Computed values

When the aqueous cleavage of the Zn-O bond of Zn(OH)(H2O)2-OZn(OH)(H2O)2 (a cluster model of an oxide of In, Ga, Zn or Sn, such as IGZO or ITO) by H2O2 (keeping its O-O bond) (3 additional explicit water molecules, 1 M etchant, pathway in which the metal first binds the incoming group) is calculated with r²SCAN-D4/SMD//B3LYP-D4 (remark: this method missed its lab check; includes the metal's uptake of water; the metal may hold too few waters; forms with a further bridge, which can be much lower, were left out), the ΔG(separated reactants → intermediate) at 25 °C, with the bond still intact and a new ligand other than water on the metal is -19.5 kJ mol⁻¹ and the Gibbs free energy of the product complex relative to the separated reactants at 25 °C is -7.2 kJ mol⁻¹.

We ran ωB97M-V//ωB97X-D3(BJ) on the insertion channel of the gas-phase SiF2 + Si(CH3)4 reaction leading to CH3Si(CH3)2SiF2CH3 and found that its transmission coefficient κ (Eckart tunneling, highest TS, 100 °C) is 1.1, its transmission coefficient κ (Eckart tunneling, highest TS, 200 °C) is 1.1, its transmission coefficient κ (Eckart tunneling, highest TS, 300 °C) is 1 and its transmission coefficient κ (Eckart tunneling, highest TS, 400 °C) is 1.

We ran LAK on r²SCAN geometries on a Ga atom (bonded to 4 O; 3.49 Å from the defect) at an O vacancy holding one H (charge -1; as H on metal; the missing O was bonded to 3 Ga; nearest metals Ga at 1.6 Å, Ga at 1.7 Å, Ga at 2.2 Å, Zn at 3.3 Å and Ga at 3.5 Å) in a-Ga-Zn-O (cation ratio Ga:Zn = 2:1) (remark: such values missed their lab check; a learned potential made the glass; metals trap two of the electrons) and found that its ⁷¹Ga quadrupole coupling C_Q (eQV_zz/h) is 30.7 MHz.

When Hf on Si's site next to N on O's site in alpha-quartz SiO2 in P3221 (charge +1, spin 1, about C1 symmetry) is calculated with HSE, the summed spin population Σρ(Hf) is -0.02 electrons, the summed spin population Σρ(N) is 1.84 electrons, the summed spin population Σρ(O) is 0.16 electrons and the summed spin population Σρ(Si) is 0.01 electrons.